First-principles data

According to r2SCAN+rVV10, triclinic C14H16CoO9 (space group P-1, #2) has a layer thickness between outermost nuclei of 9.43 Å, a layer spacing in the crystal of 5.14 Å and a shortest contact between layers of 1.79 Å.
At the r2SCAN level, the (20-1) surface plane of monoclinic V2FeSe4 (space group Cm, #8) (terminated by Se over Se and V, from the bulk band edges) shows an ionization energy of 5.25 eV.
At the r2SCAN level, the (110) surface plane of cubic MnMg6S8 (space group Fm-3m, #225) (terminated by a half layer of S over a half layer of Mg, a half layer of S and Mg2MnS4) shows a moment within spheres of topmost atoms (Mn) of 3.04 μB.
According to r2SCAN+rVV10, the (11-2) surface plane of monoclinic H6O2ZrF6 (space group C2/c, #15) (terminated by F over H, from the bulk band edges) has an ionization energy of 9.70 eV.